Crystal; Space group; Method; Result
orthorhombic Mn₂SiSe₄; Pnma; DFT-r2SCAN; "largest sphere-integrated spin magnetisation 4.41 μB; splitting between spin-up and spin-down bands averaged over the top 1 eV of filled states 0.015 eV; avg. spin splitting (CBM to CBM + 1 eV) 0.015 eV; energy of the lowest competing magnetic order relative to the lowest altermagnetic order 4.5 meV per magnetic atom"
ZnCoIrO6; P-31c; r2SCAN+U; largest sphere-integrated spin magnetisation 0.62 μB
monoclinic Rb₂Cu₂USe₄; C2/m; r2SCAN+rVV10; largest sphere-integrated spin magnetisation 2.04 μB
tetragonal CaLaMg₂Co; P4/mmm; DFT-r2SCAN; largest sphere-integrated spin magnetisation 0.81 μB
orthorhombic K₂NiMnS₄; Fddd; DFT-r2SCAN; largest sphere-integrated spin magnetisation 2.75 μB
orthorhombic Mg₂MnPd₅; Pbam; DFT-r2SCAN; "largest sphere-integrated spin magnetisation 4.12 μB; splitting between spin-up and spin-down bands averaged over the top 1 eV of filled states 0.036 eV; avg. spin splitting (CBM to CBM + 1 eV) 0.084 eV; highest degree of spin polarisation of an electric current 9 %; energy of the lowest competing magnetic order relative to the lowest altermagnetic order 6.2 meV per magnetic atom"
monoclinic Co₃S₄; C2/m; DFT-r2SCAN; largest sphere-integrated spin magnetisation 2.12 μB
triclinic CuFeBr₂Cl₂; P1; r2SCAN+U+rVV10; largest sphere-integrated spin magnetisation 3.79 μB
monoclinic Gd(NO₃)₃; P2₁/c; r2SCAN+rVV10; "largest sphere-integrated spin magnetisation 6.89 μB; splitting between spin-up and spin-down bands averaged over the top 1 eV of filled states 0.007 eV; avg. spin splitting (CBM to CBM + 1 eV) 0.007 eV; energy of the lowest competing magnetic order relative to the lowest altermagnetic order 0.0 meV per magnetic atom"
hexagonal CrRuAs; P6̄2m; DFT-r2SCAN; largest sphere-integrated spin magnetisation 3.25 μB
rhombohedral Na₆OsO₆; R3̄; DFT-r2SCAN; largest sphere-integrated spin magnetisation 0.90 μB
Cs2LiYbAt6; Fm-3m; r2SCAN+rVV10; largest sphere-integrated spin magnetisation 0.53 μB
PuTcB4; Pbam; DFT-r2SCAN; "largest sphere-integrated spin magnetisation 4.18 μB; energy of the lowest competing magnetic order relative to the lowest altermagnetic order -61 meV per magnetic atom"
monoclinic Na₃NiPd₂O₆; C2/m; r2SCAN+U; largest sphere-integrated spin magnetisation 1.69 μB
monoclinic CsFe₂PdCl₈; C2/m; r2SCAN+U+rVV10; largest sphere-integrated spin magnetisation 3.83 μB
FrMn2P6O18; C2/m; r2SCAN+U; "largest sphere-integrated spin magnetisation 3.85 μB; energy of the lowest competing magnetic order relative to the lowest altermagnetic order -67 meV per magnetic atom"